Relaxed structures from a DFT study of interstitial Pd at the 30° Shockley partial in Si (Fd-3m)

They can include metastable forms and reference structures, such as a clean host or a free molecule. Learned potentials proposed many of the starting structures, and made any amorphous part.

The defect in the dipole's cell (PdSi576, charge +2), relaxed in r2SCAN:
577
Lattice="20.5541 -18.8822 0.9265 19.5229 18.8822 -0.7957 0 0 15.3992" pbc="T T T"
Si 11.99 9.027 -0.317
Si 27.565 9.826 -0.265
Si 16.496 5.888 -0.151
Si 25.38 6.673 -0.171
Si 25.359 9.022 -0.184
Si 14.23 9.806 -0.202
Si 14.256 12.173 -0.182
Si 16.548 3.531 -0.083
Si 23.223 3.53 -0.066
Si 23.169 5.884 -0.122
Si 18.722 6.666 -0.122
Si 18.703 9.024 -0.139
Si 20.927 9.805 -0.136
Si 20.936 12.164 -0.108
Si 16.496 12.949 -0.119
Si 23.155 12.95 -0.136
Si 23.191 15.307 -0.066
Si 21.015 2.741 -0.043
Si 16.557 15.31 -0.042
Si 18.797 16.105 -0.021
Si 12.377 -0.409 0.141
Si 18.915 -0.397 0.085
Si 14.55 0.39 0.07
Si 21.121 0.386 0.067
Si 12.421 -2.776 0.266
Si 25.761 -2.75 0.259
Si 28.087 -6.665 0.407
Si 10.287 -6.033 0.435
Si 10.281 -3.724 0.435
Si 30.321 -5.843 0.51
Si 30.326 -3.453 0.457
Si 8.045 -6.724 0.553
Si 5.874 -2.77 0.667
Si 32.595 -2.722 0.824
Si 5.952 -0.39 0.844
Si 3.785 0.412 0.939
Si 39.551 -0.409 1.066
Si 37.359 0.397 1.119
Si 4.064 2.765 1.165
Si 6.331 3.531 1.242
Si 32.804 -0.379 1.26
Si 6.377 5.895 1.321
Si 33.108 3.606 1.429
Si 33.134 5.946 1.484
Si 8.626 6.647 1.521
Si 30.894 2.882 1.644
Si 28.695 6.731 1.622
Si 28.684 9.067 1.637
Si 10.874 9.837 1.582
Si 9.184 -0.622 1.715
Si 10.948 2.695 1.681
Si 13.134 5.879 1.681
Si 26.498 5.906 1.748
Si 15.354 9.029 1.736
Si 13.172 3.516 1.764
Si 26.523 3.554 1.817
Si 19.839 5.882 1.812
Si 15.365 6.666 1.76
Si 22.057 6.663 1.803
Si 22.034 9.018 1.787
Si 17.586 9.807 1.782
Si 24.25 9.801 1.75
Si 17.603 12.168 1.81
Si 24.251 12.151 1.773
Si 19.832 12.951 1.825
Si 17.676 2.745 1.865
Si 24.333 2.744 1.865
Si 19.894 3.525 1.872
Si 19.885 15.31 1.9
Si 22.109 16.107 1.879
Si 15.595 -0.398 2.043
Si 22.272 -0.402 1.984
Si 28.803 -0.395 1.976
Si 11.245 0.37 2.039
Si 17.802 0.39 2.007
Si 24.479 0.388 1.95
Si 17.965 -16.116 2.099
Si 20.188 -15.32 2.079
Si 20.178 -3.536 2.116
Si 15.726 -2.753 2.13
Si 22.397 -2.757 2.124
Si 20.242 -12.961 2.157
Si 15.823 -12.16 2.208
Si 22.471 -12.18 2.171
Si 15.822 -9.808 2.233
Si 22.489 -9.819 2.201
Si 18.039 -9.028 2.197
Si 24.72 -9.043 2.248
Si 18.016 -6.672 2.183
Si 24.709 -6.681 2.227
Si 13.57 -5.903 2.245
Si 20.235 -5.893 2.174
Si 13.525 -3.549 2.194
Si 26.9 -3.534 2.226
Si 30.873 0.605 2.241
Si 26.94 -5.896 2.306
Si 9.168 -2.881 2.327
Si 29.124 -2.716 2.316
Si 29.2 -9.854 2.404
Si 11.388 -9.061 2.351
Si 11.373 -6.723 2.372
Si 31.448 -6.664 2.466
Si 6.939 -5.954 2.497
Si 6.959 -3.616 2.544
Si 33.696 -5.909 2.658
Si 33.742 -3.543 2.734
Si 7.255 0.368 2.695
Si 36.008 -2.776 2.813
Si 2.716 -0.406 2.856
Si 0.524 0.399 2.91
Si 36.281 -0.42 3.031
Si 34.114 0.386 3.116
Si 7.477 2.707 3.151
Si 34.195 2.764 3.307
Si 32.027 6.716 3.428
Si 9.747 3.433 3.538
Si 29.78 3.709 3.548
Si 9.752 5.824 3.479
Si 29.787 6.02 3.548
Si 11.99 9.028 3.534
Si 11.986 6.647 3.58
Si 14.228 9.811 3.649
Si 27.578 9.817 3.589
Si 14.315 2.737 3.73
Si 27.642 2.765 3.73
Si 16.491 5.884 3.701
Si 23.178 5.884 3.727
Si 18.718 6.664 3.729
Si 25.388 6.68 3.68
Si 18.703 9.023 3.71
Si 25.364 9.03 3.668
Si 20.927 9.806 3.714
Si 14.249 12.181 3.672
Si 20.942 12.166 3.74
Si 16.49 12.952 3.736
Si 23.164 12.951 3.713
Si 21.019 2.742 3.808
Si 16.541 3.525 3.77
Si 23.226 3.528 3.787
Si 16.545 15.312 3.816
Si 23.214 15.311 3.778
Si 18.783 16.105 3.835
Si 18.955 -0.396 3.923
Si 25.518 -0.404 3.927
Si 21.16 0.387 3.906
Si 27.689 0.397 3.874
Si 21.276 -16.115 4
Si 16.879 -15.316 4.044
Si 23.516 -15.321 4.021
Si 19.057 -2.752 4.031
Si 12.225 -0.427 4.048
Si 14.439 0.386 3.951
Si 16.919 -12.958 4.117
Si 23.578 -12.961 4.1
Si 19.138 -12.173 4.089
Si 19.147 -9.814 4.119
Si 21.371 -9.035 4.123
Si 21.351 -6.677 4.108
Si 16.903 -5.893 4.109
Si 23.577 -5.901 4.137
Si 16.848 -3.539 4.055
Si 23.524 -3.544 4.072
Si 12.414 -2.772 4.124
Si 25.745 -2.752 4.114
Si 25.819 -12.188 4.163
Si 12.507 -9.834 4.247
Si 25.845 -9.82 4.186
Si 14.713 -9.03 4.167
Si 14.692 -6.679 4.158
Si 28.084 -9.043 4.303
Si 28.092 -6.664 4.256
Si 10.243 -5.912 4.293
Si 10.222 -3.551 4.299
Si 30.344 -3.46 4.297
Si 8.042 -6.72 4.408
Si 30.33 -5.847 4.354
Si 5.916 -2.79 4.509
Si 6.132 -0.428 4.632
Si 32.627 -2.74 4.656
Si 3.924 0.393 4.742
Si 30.932 0.609 4.727
Si 32.984 -0.409 5.015
Si 39.488 -0.408 4.952
Si 37.292 0.396 5.017
Si 4.085 2.757 5.004
Si 6.346 3.521 5.076
Si 6.386 5.889 5.162
Si 33.132 3.613 5.253
Si 33.14 5.95 5.329
Si 30.933 2.86 5.374
Si 8.631 6.645 5.366
Si 10.874 9.839 5.432
Si 10.92 2.681 5.546
Si 13.124 5.868 5.534
Si 28.697 6.72 5.51
Si 28.687 9.058 5.506
Si 13.156 3.501 5.618
Si 26.498 5.9 5.601
Si 15.358 6.659 5.609
Si 15.352 9.023 5.583
Si 22.034 9.018 5.636
Si 17.585 9.802 5.631
Si 24.249 9.799 5.602
Si 24.246 12.149 5.629
Si 28.991 -0.362 5.713
Si 17.68 2.745 5.713
Si 24.341 2.743 5.719
Si 19.896 3.526 5.722
Si 26.539 3.546 5.654
Si 19.841 5.883 5.66
Si 22.059 6.663 5.65
Si 17.607 12.164 5.656
Si 19.836 12.95 5.671
Si 19.893 15.309 5.742
Si 22.119 16.108 5.718
Si 15.631 -0.399 5.849
Si 17.829 0.392 5.829
Si 24.44 0.388 5.845
Si 20.179 -15.319 5.935
Si 22.244 -0.403 5.864
Si 17.953 -16.117 5.957
Si 20.238 -12.96 6.009
Si 22.467 -12.174 6.024
Si 18.04 -9.026 6.048
Si 18.014 -6.672 6.037
Si 20.232 -5.893 6.027
Si 13.532 -3.555 6.042
Si 20.175 -3.537 5.97
Si 15.73 -2.754 5.972
Si 22.392 -2.757 5.978
Si 11.088 0.35 5.987
Si 15.827 -12.155 6.053
Si 15.823 -9.805 6.084
Si 22.489 -9.813 6.052
Si 24.723 -9.035 6.099
Si 24.717 -6.671 6.076
Si 13.575 -5.908 6.087
Si 26.919 -3.515 6.071
Si 29.156 -2.695 6.145
Si 11.387 -9.066 6.176
Si 11.377 -6.729 6.173
Si 26.951 -5.883 6.152
Si 29.201 -9.855 6.253
Si 31.444 -6.661 6.32
Si 9.141 -2.87 6.304
Si 6.932 -5.955 6.354
Si 6.94 -3.618 6.425
Si 33.689 -5.902 6.518
Si 33.73 -3.534 6.602
Si 7.089 0.398 6.647
Si 35.991 -2.768 6.673
Si 2.779 -0.405 6.651
Si 0.585 0.4 6.717
Si 36.153 -0.403 6.929
Si 9.14 -0.618 6.959
Si 33.945 0.42 7.03
Si 7.448 2.725 7.021
Si 34.159 2.782 7.166
Si 9.744 5.829 7.333
Si 32.031 6.717 7.275
Si 9.731 3.442 7.394
Si 29.85 3.545 7.379
Si 29.831 5.905 7.39
Si 11.982 6.647 7.43
Si 11.991 9.026 7.382
Si 27.567 9.823 7.436
Si 16.496 5.889 7.549
Si 25.383 6.67 7.53
Si 25.36 9.021 7.517
Si 14.23 9.805 7.496
Si 14.257 12.173 7.516
Si 14.327 2.737 7.576
Si 27.661 2.763 7.569
Si 16.547 3.531 7.618
Si 23.227 3.528 7.636
Si 23.172 5.883 7.578
Si 18.722 6.666 7.578
Si 18.703 9.025 7.561
Si 20.926 9.806 7.564
Si 20.935 12.164 7.592
Si 16.497 12.949 7.58
Si 23.154 12.951 7.565
Si 23.191 15.308 7.634
Si 25.639 -0.398 7.739
Si 27.852 0.417 7.65
Si 21.017 2.741 7.659
Si 16.559 15.309 7.656
Si 18.799 16.105 7.677
Si 21.291 -16.114 7.841
Si 12.377 -0.41 7.841
Si 18.915 -0.397 7.787
Si 14.55 0.389 7.77
Si 21.122 0.385 7.77
Si 16.861 -15.318 7.899
Si 23.529 -15.323 7.86
Si 23.584 -12.963 7.943
Si 19.133 -12.175 7.941
Si 16.84 -3.536 7.907
Si 23.534 -3.536 7.918
Si 19.05 -2.752 7.883
Si 16.911 -12.959 7.968
Si 25.826 -12.193 8.008
Si 19.148 -9.815 7.969
Si 25.847 -9.824 8.033
Si 14.708 -9.033 8.018
Si 21.372 -9.033 7.973
Si 14.682 -6.682 8.011
Si 21.357 -6.674 7.957
Si 16.894 -5.892 7.96
Si 23.584 -5.895 7.985
Si 12.421 -2.777 7.966
Si 25.762 -2.749 7.959
Si 12.493 -9.819 8.097
Si 28.09 -6.662 8.106
Si 10.286 -6.033 8.135
Si 10.281 -3.724 8.135
Si 28.085 -9.043 8.151
Si 30.324 -5.839 8.207
Si 30.33 -3.448 8.152
Si 8.046 -6.726 8.254
Si 5.874 -2.769 8.367
Si 32.601 -2.721 8.527
Si 5.951 -0.389 8.544
Si 3.785 0.412 8.638
Si 39.557 -0.409 8.761
Si 37.368 0.397 8.812
Si 4.064 2.766 8.865
Si 6.331 3.531 8.942
Si 32.828 -0.38 8.969
Si 6.378 5.895 9.021
Si 33.119 3.608 9.133
Si 33.136 5.947 9.182
Si 8.626 6.647 9.22
Si 30.91 2.871 9.346
Si 28.704 6.714 9.315
Si 28.688 9.054 9.333
Si 10.875 9.836 9.28
Si 9.184 -0.622 9.414
Si 10.948 2.695 9.381
Si 13.133 5.879 9.381
Si 26.507 5.895 9.444
Si 15.354 9.029 9.435
Si 24.25 9.801 9.449
Si 13.171 3.516 9.463
Si 26.553 3.54 9.501
Si 19.84 5.882 9.512
Si 15.364 6.666 9.459
Si 22.058 6.663 9.502
Si 22.035 9.018 9.486
Si 17.585 9.807 9.482
Si 17.603 12.169 9.51
Si 24.251 12.151 9.473
Si 19.831 12.952 9.524
Si 17.676 2.745 9.565
Si 24.353 2.743 9.56
Si 19.894 3.525 9.571
Si 19.885 15.311 9.6
Si 22.108 16.108 9.579
Si 15.595 -0.399 9.743
Si 22.28 -0.4 9.685
Si 28.835 -0.382 9.656
Si 11.244 0.37 9.738
Si 17.801 0.39 9.707
Si 24.49 0.387 9.651
Si 17.97 -16.116 9.796
Si 20.192 -15.319 9.777
Si 20.18 -3.534 9.816
Si 15.725 -2.754 9.83
Si 22.399 -2.755 9.823
Si 20.244 -12.96 9.855
Si 15.824 -12.157 9.907
Si 22.472 -12.178 9.87
Si 15.824 -9.807 9.933
Si 22.49 -9.817 9.901
Si 18.04 -9.026 9.896
Si 24.722 -9.041 9.947
Si 18.017 -6.671 9.883
Si 24.712 -6.678 9.926
Si 13.57 -5.904 9.944
Si 20.236 -5.891 9.873
Si 13.525 -3.551 9.893
Si 26.906 -3.529 9.924
Si 30.897 0.611 9.937
Si 11.388 -9.064 10.05
Si 26.943 -5.893 10.005
Si 9.167 -2.881 10.026
Si 29.13 -2.708 10.012
Si 29.201 -9.854 10.104
Si 11.373 -6.726 10.071
Si 31.45 -6.665 10.163
Si 6.939 -5.954 10.196
Si 6.958 -3.615 10.243
Si 33.698 -5.913 10.357
Si 33.747 -3.55 10.433
Si 7.254 0.369 10.395
Si 36.013 -2.778 10.511
Si 2.716 -0.405 10.556
Si 0.524 0.4 10.61
Si 36.304 -0.424 10.726
Si 34.144 0.382 10.811
Si 7.477 2.707 10.851
Si 34.211 2.762 11.005
Si 32.031 6.715 11.127
Si 9.746 3.434 11.237
Si 29.796 3.702 11.245
Si 9.752 5.824 11.178
Si 29.793 6.014 11.249
Si 11.99 9.028 11.233
Si 11.986 6.648 11.28
Si 14.228 9.811 11.349
Si 27.58 9.814 11.282
Si 14.315 2.737 11.429
Si 27.655 2.769 11.434
Si 16.491 5.884 11.4
Si 23.181 5.883 11.425
Si 18.718 6.664 11.428
Si 25.393 6.675 11.375
Si 18.702 9.024 11.409
Si 25.366 9.026 11.364
Si 20.926 9.807 11.413
Si 14.249 12.18 11.373
Si 20.942 12.166 11.44
Si 16.49 12.951 11.436
Si 23.163 12.952 11.412
Si 21.024 2.743 11.504
Si 16.541 3.525 11.469
Si 23.233 3.527 11.479
Si 16.546 15.312 11.517
Si 23.214 15.311 11.478
Si 18.783 16.105 11.535
Si 18.956 -0.395 11.622
Si 25.541 -0.399 11.626
Si 21.163 0.388 11.603
Si 27.718 0.406 11.562
Si 21.277 -16.115 11.699
Si 16.89 -15.314 11.74
Si 23.517 -15.321 11.721
Si 19.058 -2.751 11.73
Si 12.224 -0.427 11.747
Si 14.438 0.387 11.651
Si 16.923 -12.956 11.815
Si 23.578 -12.961 11.8
Si 19.141 -12.171 11.788
Si 19.149 -9.813 11.818
Si 21.373 -9.034 11.822
Si 21.354 -6.675 11.807
Si 16.904 -5.892 11.808
Si 23.58 -5.899 11.836
Si 16.849 -3.538 11.754
Si 23.528 -3.541 11.77
Si 12.414 -2.773 11.823
Si 25.751 -2.749 11.813
Si 25.819 -12.188 11.863
Si 12.509 -9.834 11.946
Si 25.845 -9.82 11.885
Si 14.714 -9.029 11.867
Si 14.693 -6.678 11.858
Si 28.085 -9.042 12.002
Si 28.095 -6.662 11.954
Si 10.243 -5.912 11.991
Si 10.222 -3.552 11.998
Si 30.35 -3.459 11.996
Si 8.043 -6.722 12.105
Si 30.333 -5.845 12.051
Si 5.916 -2.79 12.209
Si 6.131 -0.428 12.332
Si 32.638 -2.745 12.354
Si 3.922 0.394 12.443
Si 30.982 0.586 12.394
Si 33.025 -0.421 12.701
Si 39.491 -0.409 12.654
Si 37.296 0.395 12.72
Si 4.084 2.757 12.705
Si 6.345 3.521 12.776
Si 33.155 3.619 12.95
Si 6.386 5.889 12.862
Si 33.15 5.955 13.026
Si 30.962 2.883 13.066
Si 8.631 6.645 13.065
Si 10.873 9.84 13.132
Si 10.92 2.681 13.246
Si 13.124 5.869 13.234
Si 28.696 6.726 13.204
Si 28.686 9.063 13.203
Si 13.156 3.501 13.318
Si 26.498 5.902 13.3
Si 15.358 6.659 13.309
Si 22.059 6.663 13.347
Si 15.352 9.023 13.284
Si 22.034 9.018 13.334
Si 17.585 9.803 13.33
Si 24.25 9.798 13.298
Si 24.247 12.148 13.327
Si 29.005 -0.399 13.399
Si 17.682 2.746 13.41
Si 24.338 2.745 13.414
Si 19.898 3.527 13.417
Si 26.534 3.55 13.352
Si 19.842 5.883 13.358
Si 17.607 12.164 13.356
Si 19.836 12.95 13.371
Si 19.893 15.31 13.442
Si 22.119 16.108 13.419
Si 15.631 -0.399 13.548
Si 17.829 0.392 13.527
Si 24.445 0.39 13.538
Si 20.181 -15.319 13.635
Si 22.248 -0.402 13.56
Si 17.955 -16.117 13.657
Si 20.238 -12.96 13.709
Si 22.467 -12.175 13.724
Si 18.043 -9.023 13.747
Si 18.016 -6.669 13.737
Si 20.234 -5.891 13.726
Si 13.532 -3.554 13.741
Si 20.177 -3.535 13.668
Si 15.731 -2.753 13.671
Si 22.394 -2.756 13.676
Si 11.088 0.35 13.687
Si 15.834 -12.149 13.752
Si 15.827 -9.8 13.783
Si 22.489 -9.815 13.751
Si 24.722 -9.038 13.799
Si 24.716 -6.674 13.775
Si 13.576 -5.907 13.786
Si 26.916 -3.522 13.77
Si 29.155 -2.717 13.849
Si 11.388 -9.065 13.874
Si 11.377 -6.728 13.872
Si 26.949 -5.888 13.851
Si 29.201 -9.854 13.953
Si 31.443 -6.66 14.019
Si 9.141 -2.871 14.003
Si 6.933 -5.957 14.051
Si 6.94 -3.619 14.123
Si 33.689 -5.905 14.219
Si 33.731 -3.537 14.302
Si 7.089 0.397 14.347
Si 35.991 -2.768 14.374
Si 2.777 -0.405 14.353
Si 0.582 0.399 14.421
Si 36.153 -0.403 14.633
Si 9.14 -0.619 14.658
Si 33.941 0.418 14.728
Si 7.447 2.725 14.721
Pd 30.258 1.208 14.762
Si 34.16 2.779 14.867
Si 9.744 5.83 15.032
Si 32.046 6.729 14.973
Si 9.731 3.442 15.094
Si 29.808 3.615 15.088
Si 29.837 5.958 15.096
Si 11.982 6.648 15.13
Si 14.328 2.737 15.275
Si 27.627 2.788 15.288
Si 25.627 -0.399 15.438
Si 27.837 0.425 15.369
Si 21.289 -16.115 15.543
Si 16.861 -15.319 15.599
Si 23.528 -15.324 15.561
Si 23.583 -12.963 15.643
Si 19.133 -12.175 15.641
Si 16.841 -3.534 15.606
Si 23.533 -3.536 15.618
Si 19.051 -2.751 15.582
Si 16.912 -12.959 15.668
Si 25.825 -12.195 15.707
Si 19.148 -9.815 15.669
Si 25.846 -9.825 15.733
Si 14.712 -9.027 15.718
Si 21.373 -9.034 15.673
Si 14.684 -6.677 15.711
Si 21.357 -6.674 15.656
Si 16.896 -5.889 15.66
Si 23.584 -5.896 15.684
Si 12.498 -9.809 15.796
Si 28.084 -9.045 15.851
